Simulation summary

Calculations on an O atom (neighbours Ga at 1.91 Å (which has 5 O), Ga at 2.00 Å (5 O), In at 2.10 Å (5 O)) in non-crystalline In-Ga oxide of metal composition In:Ga = 1:2 (defect-free, melt-quenched sample 3, broadened by 1 eV, energy scale aligned to the experimental peak of ZnO) with LAK with a full core hole on r²SCAN geometries (remark: such values missed their lab check; a learned potential made the glass) yield an O K-edge XANES onset energy at σ = 0.25 Mb of 531.73 eV, an E_centroid (O K-edge XAS, 528–548 eV) of 538.80 eV, an O K-edge XAS peak position (1st of 5 peaks) of 533.3 eV, a position of the 2nd of 5 oxygen K-edge absorption peaks of 534.9 eV, an energy position of peak 3 of 5 in the O K-edge absorption spectrum of 538.0 eV and an E_peak (O K-edge XAS, peak 4 of 5) of 540.9 eV.
With HSE06-D3(BJ)//r²SCAN+rVV10 with a CCSD(T) cluster correction, we obtain for the etch step (*Si)GeF3 → *SiF + GeF2(g) (GeF2 leaving) on H-covered Si(111) with one adatom bound to each topmost Si (periodic slab with a lateral area of 1.15 nm²) (remark: r2SCAN+rVV10 missed its lab check on barriers) an activation energy Ea of 1.35 eV.